{"formula": "near-interfacial nitrogen vacancy in the SiO2/GaN(1-100) system", "case": "6.2 Å into the GaN from interface 2, at a site bonded to 4 Ga", "xc": "r²SCAN", "remark": "one site in one model; one charge is only metastable; the same calculation in HSE06 missed its lab check", "E(+3/+2) − EV, with EV of GaN [eV]": -0.16, "E(+3/+1) − EV, with EV of GaN [eV]": -0.16, "E(+2/+1) − EV, with EV of GaN [eV]": -0.16, "E(0/-1) − EV, with EV of GaN [eV]": 2.57}
{"formula": "an O vacancy near the interface of Al2O3 on GaN(0001)", "case": "0.8 Å into the amorphous Al2O3 from interface 1, the Ga face, (0001), of GaN against Al2O3", "xc": "TASK", "remark": "one site in one model; a metastable level in HSE06; a lower structure may be missing; the same calculation in HSE06 missed its lab check", "E(+2/+1) − EV, with EV of GaN [eV]": 1.90}
{"formula": "an N dangling bond (backed by three Ga) near the interface of Si3N4 on the polar faces of GaN", "case": "1.0 Å into the GaN from interface 2, the N face, (000-1), of GaN against Si3N4", "xc": "TASK", "remark": "one site in one model; the same calculation in HSE06 failed its lab check on Si and SiC", "E(0/-1) − EV, with EV of GaN [eV]": 0.79}